Simulation summary

At the r2SCAN meta-GGA level, CsCoCl₃ (space group P6₃/mmc, hexagonal) (+2.25% isotropic strain within the (0001) plane) shows a net moment of 0.6 μB/atom.